When SnSiO4 in Pmma is calculated with GGA-PBE, the formation enthalpy is -1.95 eV atom⁻¹.
When NbLaBa<sub>2</sub>O<sub>6</sub> in No. 12 is calculated with GGA-PBE, the formation enthalpy is -3.02 eV atom⁻¹.
When Rh<sub>2</sub>MnCuF<sub>12</sub> in No. 2 is calculated with r²SCAN (remark: not the ground state; doubtful: it includes the strain energy of another functional's geometry), the formation enthalpy is -2.02 eV atom⁻¹.
When TaO2 in Pa-3 is calculated with DFT-LDA, the formation enthalpy is -2.73 eV atom⁻¹.
When Ni<sub>5</sub>Ge<sub>2</sub>Si<sub>3</sub> in No. 123 is calculated with SevenNet-0 (machine-learned potential) (remark: doubtful: it relaxed to a cell whose proportions differ from the given one's by over 8%), the formation enthalpy is -0.27 eV atom⁻¹.
We ran r²SCAN on W<sub>6</sub>C<sub>5</sub> in No. 12 (remark: doubtful: it includes the strain energy of another functional's geometry) and found that its formation enthalpy is 0.10 eV atom⁻¹.
When SnMg<sub>4</sub>SiO<sub>8</sub> in No. 216 is calculated with SCAN, the formation enthalpy is -2.80 eV atom⁻¹.
When RuCoB2 in P21/m is calculated with GGA-PBE (remark: doubtful: it includes the strain energy of another functional's geometry), the formation enthalpy is -0.23 eV atom⁻¹.